Computed values

Compound	Space group	System	Functional	Remark	Electron affinity [eV]	lab value
CuAuF4(001)	P-1	terminated by Au over F, from the bulk band edges	r²SCAN	-	6.28	-
Pd(AsF6)2(001)	P-1	terminated by F over F, F and As, from the bulk band edges	HSE06	-	6.96	-
Nd3ReO7(110)	Cmcm	terminated by O over O and Nd, from the bulk band edges	HSE06	4f levels left out	1.61	-
6H-ZnSe	P63mc	(21-30) surface, ending in ZnSe over ZnSe, from the bulk band edges	HSE06	-	3.95	ZnSe (F-43m): electron affinity 4.09 eV (300 K)
body-centered tetragonal NbO2(100)	I41/a	terminated by O over O and Nb, from the bulk band edges	HSE06	-	3.54	-
ordered CdTe0.5Se0.5(10-12)	P3m1	terminated by a half-occupied layer of Cd over Te, from the bulk band edges	HSE06	-	4.71	-
NdZnAsO(101)	P4/nmm	terminated by Nd over ZnO, from the bulk band edges	r²SCAN	4f levels left out	1.77	-
TlFe2S2(041)	Cmcm	terminated by Tl over S, from the bulk band edges	r²SCAN	-	3.37	-
La3AlO6(130)	Cmc21	terminated by O over La, from the bulk band edges	r²SCAN	-	0.16	-
KNa2FeO3(001)	Pnma	terminated by 2 Na over O, from the bulk band edges	r2SCAN+U	-	0.44	-
CuGaGeTe4(101)	I-4	terminated by Te over Ge, from the bulk band edges	r2SCAN+rVV10	-	5.05	-
Cu3TaTe3Se(0001)	R3m	terminated by 3 Cu over Se, from the bulk band edges	r2SCAN+rVV10	-	4.31	-